* H abstraction from adsorbed BH₂OC(CH₃)(CHC(CH₃)(O)), giving BHOC(CH₃)(CHC(CH₃)(O))* + H*, on Ru(101̄1): optB88-vdW//rev-vdW-DF2 (remark: the same calculation in rev-vdW-DF2 missed its lab check; further bonds break past the saddle) barrier height from the adsorbed reactant to the transition state 0.01 eV, apparent activation energy relative to the gas-phase reactant -2.74 eV
* the reaction CH2N* → HCN* + H* on Mo(111): r2SCAN+rVV10//rev-vdW-DF2 (remark: the same calculation in rev-vdW-DF2 missed its lab check) barrier height from the adsorbed reactant to the transition state 0.47 eV
* CCHCC* → CCHC* + C* on Rh(211): rev-vdW-DF2 (remark: this method missed its lab check) barrier height from the adsorbed reactant to the transition state 0.91 eV